DFT results

According to PET-OMAD-S (machine-learned potential), a sheet of Ge2SeTe (+0.75% biaxial strain in its plane) has a lowest ω_opt(Γ) (< 0 if imaginary) of 64.11 cm^-1.
At the PET-OMat-S (machine-learned potential) level, the indium silicide In2Si5 (R-3m) shows a lowest ω_opt(Γ) (< 0 if imaginary) of 31.86 cm^-1.
At the PBEsol level, CsRbLi2Te2 (P4mm) shows a lowest ω_opt(Γ) (< 0 if imaginary) of 53.32 cm^-1, an average high-frequency dielectric constant of 4.722, a polarization-averaged long-wavelength refractive index of 2.173 and a birefringence Δn (n_e − n_o) of -0.102.
At the PBEsol level, the hafnium titanium cobalt germanide HfTiCo2Ge4 (P4mm) shows a lowest ω_opt(Γ) (< 0 if imaginary) of 93.57 cm^-1.
At the HSE06 level, the hafnium gold silicide HfAuSi2 (P4/nmm) shows a lowest ω_opt(Γ) (< 0 if imaginary) of -42.48 cm^-1.
According to rVV10, CS2 (carbon disulfide) (P4_2/mnm) (under 2 GPa pressure) has a lowest ω_opt(Γ) (< 0 if imaginary) of 81.81 cm^-1.
According to SevenNet-0 (machine-learned potential), LaCeCu2Si2 (P-3m1) has a lowest ω_opt(Γ) (< 0 if imaginary) of 69.38 cm^-1.
According to CHGNet 0.3.0 (machine-learned potential), GeSi5 (P-3m1) (ε = +2% along [0001], all other strain components zero) has a lowest ω_opt(Γ) (< 0 if imaginary) of 38.53 cm^-1.
According to HSE06+D3(BJ), Bi2O4Sr3Te2 (R-3m) has a lowest ω_opt(Γ) (< 0 if imaginary) of 20.29 cm^-1.
According to MACE-MPA-0 (machine-learned potential), MgHf2Pt4Zn (R-3m) has a lowest ω_opt(Γ) (< 0 if imaginary) of 15.41 cm^-1.
According to MACE-MPA-0 (machine-learned potential), the barium zirconium tin oxide BaZrSnO5 (C2/c) has a lowest ω_opt(Γ) (< 0 if imaginary) of 53.75 cm^-1.
According to EAM (force field), Pt3Pd4 (R3) has a lowest ω_opt(Γ) (< 0 if imaginary) of 94.94 cm^-1.
At the SevenNet-l3i5 (machine-learned potential) level, the copper cadmium aluminum oxide CuCdAlO3 (Cm) shows a lowest ω_opt(Γ) (< 0 if imaginary) of 25.50 cm^-1.
According to SevenNet-l3i5 (machine-learned potential), the Pt-Al compound Pt3Al4 (R-3m) has a lowest ω_opt(Γ) (< 0 if imaginary) of 57.25 cm^-1.
According to PBEsol, La3CuN3 (P4/mmm) has a lowest ω_opt(Γ) (< 0 if imaginary) of 88.63 cm^-1.
According to PET-OMat-S (machine-learned potential), the lead magnesium tin selenide Pb2MgSn2Se5 (R-3m) has a lowest ω_opt(Γ) (< 0 if imaginary) of 32.31 cm^-1.